At the r2SCAN+rVV10 level, SiH3(NiPr2) adsorbate on a clean MgO(100) substrate (undissociated, 0.71 molecules/nm²) shows a shortest H(adsorbate)-Mg(surface) bond length of 1.96 Å, a shortest Si(adsorbate)-O(surface) bond length of 1.73 Å, a largest Δr(Si–H) upon adsorption of 0.090 Å, a largest Δr(Si–N) upon adsorption of 0.049 Å and a largest Δr(C–N) upon adsorption of 0.018 Å.